DFT results

crystal & space group & theory & result & experiment \\
\hline
Pb₃AlF₉·H₂O & P1̄ & r2SCAN shifted to the HSE06 gap + spin-orbit coupling & refractive index extrapolated to infinite wavelength 1.73; ε_∞ 3.01; n(589 nm) 1.76; long-wavelength refractive-index anisotropy 0.010; Δn(589 nm) 0.011; ν_d 38 & refractive index = 1.694 (aravaipaite, single crystal, at 589 nm, greatest principal value) \\
C₈H₉N₃O₃ & P2₁ & r2SCAN+rVV10 & DOS effective mass m_d* of the conduction band 8.6 m₀; effective density of states in the conduction band at 300 K 6.3e+20 per cm³; splitting between the lowest and second-lowest conduction bands 0.00 eV; m_h* 4.4 m₀; density of states effective mass of holes 4.3 m₀; VB effective density of states at 300 K 2.3e+20 per cm³ & - \\
TcKCsO₄ & P2₁/m & DFT-r2SCAN & b-axis hole mass m_h,b 7.7 m₀ & - \\
InAu₂Te₃ & Cc & DFT-HSE06 & computed bandgap 0.00 eV & - \\
Nb₄Fe₂BaO₁₄ & P1̄ & r2SCAN+U & zz component of the Ba electric-field-gradient tensor in its principal axis system 21.3 ×10²¹ V/m²; asymmetry parameter of the electric field gradient at Ba 0.74; Ba quadrupolar coupling magnitude 121 MHz; highest Ba NQR frequency 66.0 MHz; zz component of the Fe electric-field-gradient tensor in its principal axis system 1.19 ×10²¹ V/m²; asymmetry parameter of the electric field gradient at Fe 0.65 & - \\
Ca₂Sr₂Ba₃ & C2/m & DFT-r2SCAN & electron occupation of the 5p subshell per barium atom 6.0; centre of gravity of the occupied Ba 5p states with respect to the Fermi energy -14.59 eV & - \\
ordered Ba₀.₅Ca₂.₅Zn₂ & P4/mmm & DFT-r2SCAN & free-carrier plasma frequency 4.27 eV; root mean square (RMS) electron velocity on the Fermi surface 5.46 ×10⁵ m/s; electrical resistivity times electron MFP 16.1 ×10⁻¹⁶ Ω m²; ω_p,min 3.16 eV; plasma frequency along the direction where it is highest 4.73 eV; product of resistivity and electron mean free path along the most favourable axis 13.5 ×10⁻¹⁶ Ω m² & - \\
ScZrNi4In2 & P-6m2 & DFT-r2SCAN & color coordinate L* 71; redness (a*) -1; CIELAB b* -6; CIE 1976 a,b chroma 6 & - \\
Ca2CuP & Amm2 & DFT-r2SCAN & mean Bader atomic volume of calcium 15.0 Å³; mean Bader atomic volume of copper 27.7 Å³; mean Bader atomic volume of phosphorus 31.6 Å³ & - \\
ZnPtSc₂ & P4/mmm & DFT-r2SCAN & interband ε_2 at 3 eV 7.5; interband ε_2 at 5 eV 13 & - \\
CoAm₂S₂O₁₄Te₂ & P1̄ & r2SCAN+U & m_e* at 26° from [111̄] 20 m₀; m_e* at 19° from [011] 28 m₀ & - \\
Ga₂IrCa₂ & C2/m & DFT-r2SCAN & second-order elastic constant C11 78.3 GPa; second-order elastic constant C12 45.6 GPa; second-order elastic constant C13 27.6 GPa; second-order elastic constant C22 104 GPa; second-order elastic constant C23 46.8 GPa; second-order elastic constant C33 115 GPa & - \\
Sr2ZnMoO6 & Fm-3m & DFT-r2SCAN & first-order pressure coefficient of the electronic gap -16.6 meV/GPa; computed dE_g/d ln V 2.51 eV; hydrostatic bulk modulus 152 GPa & - \\
GaY₂SbO₇ & Imma & r2SCAN shifted to the HSE06 gap & refractive index for 589 nm light polarised parallel to the a-axis 1.99; refractive index n_b at 589 nm 1.96; refractive index at 589 nm for light polarized along c 1.98 & - \\
Sc2MgCo9 & R-3m & DFT-r2SCAN & free-carrier plasma frequency 3.54 eV; root mean square (RMS) electron velocity on the Fermi surface 2.81 ×10⁵ m/s; electrical resistivity times electron MFP 15.3 ×10⁻¹⁶ Ω m²; ω_p,min 3.37 eV; plasma frequency along the direction where it is highest 3.62 eV; product of resistivity and electron mean free path along the most favourable axis 14.1 ×10⁻¹⁶ Ω m² & - \\
AuSbAs & P213 & DFT-r2SCAN & interband ε_2 at 0.5 eV 69; interband ε_2 at 0.75 eV 36; interband ε_2 at 1 eV 24; interband ε_2 at 1.25 eV 26; interband ε_2 at 1.5 eV 31; interband ε_2 at 2 eV 30 & - \\